compound	symmetry	system	theory	result
rhombohedral MgY3Sc3Se8	No. 166	neutral carbon interstitial (C_i), 30-atom simulation cell	r²SCAN	density of states within about 0.4 eV of the Fermi level 0.290 states/eV per atom
orthorhombic CdSnPSb	No. 24	tin-site gallium (Ga_Sn), 1 in every 8 substituted	r²SCAN+rVV10	calculated gap between filled and empty levels 0.000 eV